{"formula": "RaNiBr6", "sg": "R-3m", "case": "on the lattice of RaPdBr6", "xc": "PET-MAD-S 1.6 (machine-learned potential)", "remark": "without LO-TO splitting", "ω_max(Γ) [cm-1]": 254}
{"formula": "TaCu3", "sg": "Pm-3m", "xc": "PBEsol", "DOS near E_F (about ±0.2 eV) [states/eV per atom]": 1.489, "average Fermi velocity [10⁵ m/s]": 2.414}
{"formula": "Co2Mn3O8", "sg": "P63mc", "xc": "BEEF-vdW", "remark": "not the ground state", "ΔE_f [eV atom⁻¹]": -1.46}
{"formula": "PbSi3Ge4", "sg": "R3m", "xc": "BLYP", "DOS near E_F (about ±0.2 eV) [states/eV per atom]": 0.133}
{"formula": "Rb2MgThSe4", "sg": "P2/m", "xc": "HSE06", "computed band gap [eV]": 2.69}
{"formula": "potassium hexachlorostannate (K2SnCl6)", "sg": "P-3m1", "xc": "HSE06", "highest Gamma-point phonon wavenumber of the calculated cell [cm-1]": 311.0}
{"formula": "CdAlSbSe", "sg": "R3m", "xc": "PBEsol", "Θ_D (elastic) [K]": 231.7}
{"formula": "Zr4AuIn", "sg": "P2/m", "xc": "MN15-L", "computed band gap [eV]": 0.00}